Calculated properties

single rhenium adatom on suspended monolayer InSe without defects was studied in HSE06+rVV10 on r2SCAN+rVV10 geometries (remark: not checked against measurements; may not be converged; a trap on the path costs more to leave), where its barrier to pass through the sheet from where it lands equals 0.13 eV.